Q: What does r2SCAN meta-GGA give for interstitial O in α-quartz SiO2 (P3221) (charge -2)?
A: The Bader charge of one O atom 0.0 Å from the defect center is -1.60 e, the avg. Bader charge (2 Si sites, 1.7 Å from defect center) is 3.22 e, the Bader charge of one O atom 2.3 Å from the defect center is -1.60 e, the Bader charge of one O atom 2.4 Å from the defect center is -1.60 e, the avg. Bader charge (2 O sites, 2.5 Å from defect center) is -1.60 e and the Bader charge of one O atom 2.8 Å from the defect center is -1.61 e.

Q: What does r2SCAN meta-GGA give for Au on Hf's site in monoclinic HfO2 (P21/c) (charge -3, atom: O with 2 Hf at 1.99 to 2.17 Å, 1 Au at 2.01 Å and 2 O at 2.42 to 2.58 Å, 2.0 Å from the defect)?
A: The net Bader charge on O in the ground state is -1.14 e and the Bader charge difference Δq of O (defective minus pristine crystal) is 0.15 e.

Task: estimate the r2SCAN meta-GGA result for substitutional N on the O site adjacent to a missing O atom in sapphire (Al2O3) (q = +1).
Answer: Bader charge of one O atom 4.0 Å from the defect center -1.67 e and Bader charge of one O atom 4.8 Å from the defect center -1.67 e